Q: What does r2SCAN+rVV10 give for BMe3 adsorbed on bare NiAl(110) (associative (non-dissociative) adsorption at 1.08 nm⁻²)?
A: The slab deformation energy is 0.00 eV, the E_def(adsorbate) is 0.00 eV, the ΔE_int of the deformed adsorbate and slab is -0.36 eV and the nonlocal dispersion contribution to the adsorption energy is -0.26 eV.

Task: estimate the HSE06 result for cubic Li2CdPb (F-43m, No. 216) (at the r2SCAN equilibrium geometry) (remark: the lattice has imaginary phonons at 295 K in one or more functionals).
Answer: Sharvin conductance per unit area through the (001) plane 0.148 ×10¹⁵ S/m², Sharvin conductance per unit area through the (110) plane 0.144 ×10¹⁵ S/m² and Sharvin conductance per unit area through the (111) plane 0.143 ×10¹⁵ S/m²

Q: What does r2SCAN give for a Zn atom (bonded to 4 O; 2.10 Å from the defect) at an O vacancy holding one H (charge +1; as H on metal; the missing O was bonded to 1 In, 1 Ga and 1 Zn; nearest metals Ga at 1.8 Å, Zn at 2.1 Å, In at 2.4 Å, Zn at 3.0 Å and Ga at 3.5 Å) in amorphous InGaZnO4 (a-InGaZnO4) (remark: such values missed their lab check; a learned potential made the glass; includes a lasting rearrangement of the glass)?
A: The C_Q(⁶⁷Zn) is 20.9 MHz and the EFG asymmetry parameter η is 0.65.

Q: What does LDA give for rock-salt MgO with 4 Be for Mg in 16 formula units (one quasi-random cell, (111) film clamped to the lattice of TiN, space group P1, pseudocubic axes a ≤ b ≤ c) (remark: not checked against measurements; for one orientation of the dopants; includes local shifts around the defects)?
A: The average a-axis polar displacement of magnesium atoms is 0.046 Å, the mean Mg polar displacement along the b axis is 0.052 Å, the polar displacement parallel to c averaged over magnesium sites is 0.071 Å and the ionic dipole moment per unit volume from formal charges is 51.7 μC/cm2.

Q: What does r2SCAN+rVV10 give for one Au atom on free-standing pristine monolayer 1H-MoS2, at 2% biaxial tension (in its adsorbed configuration) (remark: this method missed its lab check)?
A: The distance of the atom from the monolayer mid-plane is 3.81 Å.

Task: estimate the LAK result for O_i in the Ru(0001)/a-SiO2/Ru(0001) stack with 1.1 excess O per nm² (separation of 1.2 Å from the electrode's top atomic plane facing interface 1, areal concentration 10.5×10¹³ cm⁻²) (remark: one site in one model; only metastable here; only its sign was checked against measurements).
Answer: shift of the metal/oxide barrier for electrons (positive toward higher effective work function) 0.04 eV

Task: estimate the r2SCAN+rVV10 result for one CO2 molecule in OH-containing amorphous SiO2 (OH/Si molar ratio 1/6, cell composition Si36O75H6) (at rest in the lowest-energy site of one cell, centered 3.02 Å from the nearest atom of the pristine glass, shortest O–O contact 2.83 Å) (remark: the glass is a bond-switching model).
Answer: total Bader charge of the molecule -0.02 e, greatest distance between bonded atoms of the molecule 1.170 Å, largest atomic displacement u_max (glass atoms only) 0.98 Å and strain energy stored in the glass 0.06 eV

Q: What does B2GP-PLYP-D3(BJ)//ωB97X-D3(BJ) give for gaseous Mo(allyl)(CO) (name: (allyl)(carbonyl)molybdenum) (remark: a ground state's spin is unsure; spin-contaminated)?
A: The E_el(quartet) − E_el(doublet) is 0.17 eV and the electronic energy of the sextet relative to the doublet is 0.59 eV.

Task: estimate the PBEsol on rescaled r2SCAN geometries result for a free-standing 0.44 nm thick (100) film of Ru2Si (Pnma) (10 atomic layers, both faces Ru-terminated and cut 0.18 Å above the next Si layer, 300 K, current along [010]) (remark: not checked against measurements; functionals differ widely on its moments).
Answer: width-normalised ballistic conductance for a chemical potential shift of -0.2 eV 5.66 G₀/nm, width-normalised ballistic conductance for a chemical potential shift of -0.1 eV 5.29 G₀/nm, width-normalised ballistic conductance for a chemical potential shift of +0.1 eV 4.44 G₀/nm and width-normalised ballistic conductance for a chemical potential shift of +0.2 eV 3.56 G₀/nm

Q: What does HSE06 give for a pair made of a vacancy on the oxygen sublattice and an aluminum substitutional on zirconium (VO–AlZr) in monoclinic hafnium zirconate (HfZrO4) (Pc, No. 7) (polar orthorhombic phase, Hf and Zr in alternate (001) planes, charge +2, spin 1/2, on the O site with 2 Hf and 2 Zr at a mean 2.19 Å, about C1 symmetry, nucleus: O with 1 Al at 1.95 Å, 1 Hf at 2.34 Å and 1 Zr at 2.51 Å, with the most spin)?
A: The principal component of A(¹⁷O) with the smallest absolute value is 70.2 MHz, the intermediate-magnitude principal value of the ¹⁷O hyperfine tensor is 70.9 MHz, the principal component of A(¹⁷O) with the largest absolute value is -288 MHz and the core correction A_1c to the ¹⁷O Fermi-contact hyperfine coupling is 103 MHz.

Task: estimate the rev-vdW-DF2//r2SCAN+rVV10 result for XeF2 adsorbed on α-quartz SiO2(0001) with 9.7 geminal silanols per nm² (coverage 0.70 per nm², intact) (remark: the same calculation in r2SCAN+rVV10 missed its lab check).
Answer: E_ads (negative for stable adsorption) -0.27 eV

Task: estimate the HSE06 + Boltzmann transport with a constant relaxation time result for Cu9S5 (R-3m) (r2SCAN structure) (remark: the same calculation in r2SCAN missed its lab check on Hall coefficients for a constant mean free path; so anisotropic that a polycrystal's value can lie far from the mean).
Answer: ordinary low-field Hall coefficient R_H for B ∥ a at 295 K (negative for electrons) 9.23 ×10⁻¹⁰ m³/C, ordinary Hall resistivity per unit field ρ_H/B at 295 K for weak B along c (negative for electron-like conduction) 9.94 ×10⁻¹⁰ m³/C and direction-averaged ordinary low-field Hall coefficient R_H at 295 K (negative for electrons) 9.47 ×10⁻¹⁰ m³/C

Q: What does LAK + a Boltzmann-Landauer line model give for a polycrystalline fcc Ir interconnect line with a 1 nm nonconducting liner (trench twice as deep as wide, 295 K, diffuse walls, no grain boundaries) (remark: not checked against measurements; some of the line model's inputs missed their lab checks; the functionals differ widely on the bulk resistivity)?
A: The R/L (w_trench = 12 nm) is 385 Ω/μm.

Q: What does PBEsol give for Hf-doped rutile TiO2 (1 Hf replacing Ti in 8 formula units) ((110) film clamped to the lattice of IrO2, space group Imm2, the ideal rutile cell's axes a ≤ b) (remark: not checked against measurements; functionals give different space groups; for one orientation of the dopants; undoped rutile TiO2 comes out much too soft; includes local shifts around the defects)?
A: The average a-axis polar displacement of titanium atoms is 0.000 Å, the mean Ti polar displacement along the b axis is 0.000 Å and the polar displacement parallel to c averaged over titanium sites is 0.168 Å.

Q: What does transition-state theory on rev-vdW-DF2//r2SCAN+rVV10 give for the reaction MoCp2H2 → C10H11Mo* + H* (by C-H scission; MoCp2H2 = bis(cyclopentadienyl)dihydridomolybdenum) at a full inhibitor layer of bis(dimethylamino)dimethylsilane (bound by SiMe2(NMe2)2 → SiC6H17N2* + ½ H2; 2.0 per nm²) on Mo(110) (clean surface) (supercell area 1.54 nm², p_gas = 10 Pa) (remark: not checked against measurements; from a constrained structure, not a true saddle; the inhibitors move aside, over an unknown barrier; the top may be a constrained point on the way into the layer; with estimated vibrations)?
A: The Arrhenius parameter E_a for the rate constant from the adsorbed state at 250 °C is 1.47 eV, the common logarithm of the forward reaction rate coefficient (per second, from the adsorbed state) at 250 °C is -1.9, the log10 k_r (reverse reaction, k_r in s⁻¹) at 250 °C is -5.2 and the log10 of the probability of reaction per gas-surface collision at 250 °C is -14.0.

Task: estimate the ωB97X-D3(BJ) result for gaseous MoCl4(NCMe) (name: (acetonitrile)tetrachloromolybdenum).
Answer: largest ∠Cl–Mo–N 180 degrees

Task: estimate the r2SCAN+rVV10 result for the reaction [C5H7O2]* + Ru(EtCp)2 → EtCp* + [C5H7O2]Ru(EtCp)* (Ru(EtCp)2 = bis(ethylcyclopentadienyl)ruthenium) at a full inhibitor layer of acetylacetone (enol) (bound by Hacac + OH* → C5H7O2* + H2O; 3.1 per nm²) on amorphous Ta2O5 with 4.7 OH per nm² (1.27 nm² cell) (remark: not checked against measurements; one patch of a glass that a learned potential made; the slab has a lower form).
Answer: reaction energy before product desorption, relative to the separated reactants 2.46 eV

Q: What does rev-vdW-DF2//r2SCAN+rVV10 give for (2,4-dimethylpentadienyl)(ethylcyclopentadienyl)ruthenium adsorbed on a full inhibitor layer of butanethiol (bound by BuSH → C4H9S* + ½ H2; 5.7 per nm²) on Ru(0001) (clean surface) (cell footprint 1.57 nm²) (remark: not checked against measurements)?
A: The adsorption energy for molecular (undissociated) adsorption, negative if favorable is -0.44 eV.

Q: What does r2SCAN+rVV10 give for polar orthorhombic ZrO2 (space group 29) with cation-site Sr at 3.12% and compensating O vacancies on 1.56% of the O sublattice ((111) thin film under -3% epitaxial strain, equal biaxial, one Zr31SrO63 SQS supercell, single-domain, Cartesian 1 along the longest lattice vector of the polar cell, 3 along +P with fluorite as the zero of polarization) (remark: not checked against measurements)?
A: The elastic stiffness coefficient c44 (Voigt notation) is 87 GPa, the elastic stiffness coefficient c55 (Voigt notation) is 93 GPa and the elastic stiffness coefficient c66 (Voigt notation) is 123 GPa.

Task: estimate the r2SCAN-D4//ωB97X-D3(BJ) result for the removal of one bromine atom from an isolated SF2Br molecule to leave SF2 (remark: not checked against measurements).
Answer: BDE at 0 K 1.06 eV

Task: estimate the RPBE on rescaled rev-vdW-DF2 geometries result for one In atom replacing one Si atom 2.5 Å under the Si-terminated (112) face of MoSi2 in its tetragonal form (remark: the same calculation in rev-vdW-DF2 missed its lab check on pure metals).
Answer: substitutional impurity formation energy (μ_In set by gaseous InH3 minus 3/2 H2, μ_Si by bulk solid Si) 0.91 eV and impurity segregation energy, E(this site) − E(same site type 4.4 Å deep) 0.28 eV

Task: estimate the DD-PBE0 + transition-state theory with r2SCAN prefactors result for interstitial H in amorphous In-Ga-Zn-O with an In:Ga:Zn atomic ratio of 2:2:1 (structure 6, 168 atoms per cell) (remark: a learned potential made the glass; the activation energy is too high, to judge by measurements; corrected for the glass's own relaxation).
Answer: E_a of defect diffusion in charge state +1, 100–400 °C 1.25 eV and log₁₀(D₀ / cm² s⁻¹) for charge state +1, 100–400 °C -1.5

Task: estimate the rev-vdW-DF2 result for the reaction Ta((CH3)3CN)(N(CH3)2)2* → Ta(N(CH3)2)2* + (CH3)3CN* on N-terminated ε-TaN(10-11) (remark: this method missed its lab check; the saddle has no imaginary mode on a rigid slab).
Answer: activation energy (E_a) relative to the adsorbed reactant state 1.03 eV

Q: What does optB88-vdW//r2SCAN+rVV10 give for the reaction N-H* + BCl3 → N-BCl2* + HCl on a-Si3N4 with 4.3 NH2/nm² and 4.3 NH/nm² (cell footprint 1.16 nm²) (remark: r2SCAN+rVV10 missed its lab check on barriers; its edge-sharing tetrahedra may be unusually reactive; one patch of a glass that a learned potential made; the slab has a lower form)?
A: The transition-state level, with the zero of energy at the separated reactants is -1.25 eV.

Q: What does ωB97M-V//r2SCAN+rVV10 give for the reaction ZnH* + F* + SiH4(g) → ZnH2* + SiH3F(g) at a top Zn atom (originally bonded to 5 F) on ZnF2(110) (1.65 nm² cell) (remark: not checked against measurements; a state may be metastable)?
A: The reaction energy of the ligand's uptake is 0.31 eV.

Task: estimate the r2SCAN with HSE06 band edges result for a magnesium substitutional on aluminum (MgAl) in monoclinic Al7BN8 (Cm, No. 8) (ordered compound, not a random alloy, Wyckoff site 4b, 4 × N at d_avg = 1.90 Å) (remark: a further charge may be stable; this method missed its lab check).
Answer: highest stable charge q 2 e

Q: What does PBE0-D3(BJ)//ωB97X-D3(BJ) give for the gas-phase protolysis TaF5 + H2O2 → Ta(OOH)F4 + HF (remark: the same calculation in ωB97M-V missed its lab check on activation energies; the saddle lies below the separated products)?
A: The enthalpy of activation at 298 K (singlet pathway, from separated reactants) is 14.0 kJ/mol.

Task: estimate the r2SCAN result for a Zn atom (neighbours O at 2.04, 2.04, 2.07 and 2.20 Å; H at 1.72 Å; nearest metal Zn at 2.86 Å; 1.72 Å from the defect) at an O vacancy holding two H (charge +2; as one H on metal and a hydroxyl; the missing O was bonded to 2 In and 2 Zn; nearest metals In at 2.0 Å, Zn at 2.1 Å, In at 2.7 Å, Zn at 3.3 Å and Zn at 3.4 Å) in amorphous indium zinc oxide with an atomic In:Zn ratio of 2:1 (remark: not checked against measurements; a learned potential made the glass; without the cell's charged background, about 0.2 eV higher per unit of positive charge; with the core hole its sign may differ).
Answer: initial-state Zn 1s core-level shift (CLS) from the mean Zn binding energy in the defect-free film 0.30 eV and initial-state zinc 1s core-electron binding energy minus that of the same atom without the defect 0.36 eV

Task: estimate the LAK on r2SCAN geometries result for an In atom (neighbours O at 2.04, 2.06, 2.09, 2.21 and 2.42 Å; nearest metal Zn at 3.10 Å; 2.66 Å from the defect) at interstitial H (charge 0; as H on metal; nearest metals Zn at 1.7 Å, Zn at 2.3 Å, In at 2.7 Å, Ga at 2.7 Å and Zn at 3.0 Å) in amorphous oxide with a metal composition of In:Ga:Zn = 1:1:2 (remark: a learned potential made the glass; the isotropic part lacks core polarization; this form is never the stable one in HSE06).
Answer: isotropic hyperfine constant A_iso of ¹¹⁵In -82.6 MHz, smallest-magnitude principal value of the ¹¹⁵In hyperfine tensor -80.7 MHz, intermediate-magnitude principal value of the ¹¹⁵In hyperfine tensor -82.9 MHz and A_max(¹¹⁵In) (hyperfine principal value of largest magnitude) -84.1 MHz

Q: What does r2SCAN+rVV10 with PBEsol's Born charges and ε∞ give for La/Na co-substituted Sr3Ti2O7 (Ruddlesden-Popper phase, 2 La and 2 Na replacing Sr in 2 f.u.) (lowest arrangement found, stress-free, space group Cc, the ideal Ruddlesden-Popper cell's axes a ≤ b, single domain at 0 K and fixed strain) (remark: this method missed its lab check; the cell is polar, so this may be a frozen ferroelectric's response)?
A: The a-axis large-signal dielectric constant κ for a ±1 MV/cm field swing is 71.0, the field-induced polarization along a at 1 MV/cm (stiffer sense) is 5.96 μC/cm2, the stored energy density ∫E dP from 0 to 1 MV/cm along a, in the stiffer sense is 2.92 J/cm³, the a-axis polarisation induced by a field of 1 MV/cm in the more polarisable sense is 6.43 μC/cm2 and the a-axis stored energy density U at 1 MV/cm for the softer polarity is 3.08 J/cm³.

Task: estimate the RPBE on r2SCAN+rVV10 geometries result for a shorted capacitor of polar (Pca21) Hf0.5Zr0.5O2 (001) between Mo(110) electrodes (8 cation planes thick, ordered alloy, bcc Mo strained to fit the film, abrupt single-domain model, polarization counted from cubic fluorite, with 1/2 O removed and 1/2 F added for each outermost cation at its top interface, polarized away from the top interface) (remark: the same calculation in HSE06 missed its lab check).
Answer: electron Schottky barrier height with polarization pointing away from the interface 1.37 eV, electron Schottky barrier height with polarization pointing toward the interface 1.26 eV, p-type SBH (polarization away from the interface) 2.79 eV and hole Schottky barrier height with polarization pointing toward the interface 2.90 eV

Q: What does PBEsol + non-self-consistent spin-orbit coupling on rescaled r2SCAN geometries give for a free-standing (10-10) slab, 0.71 nm thick, of hexagonal osmium (Os) (P63/mmc, No. 194) (6 atomic planes, top and bottom Os-terminated and truncated 0.79 Å above the next plane, [1-210] transport at 300 K) (remark: not checked against measurements; functionals differ widely on its moments)?
A: The width-normalised ballistic conductance for a chemical potential shift of -0.2 eV is 12.9 G₀/nm, the width-normalised ballistic conductance for a chemical potential shift of -0.1 eV is 14.2 G₀/nm, the width-normalised ballistic conductance for a chemical potential shift of +0.1 eV is 11.9 G₀/nm and the width-normalised ballistic conductance for a chemical potential shift of +0.2 eV is 11.6 G₀/nm.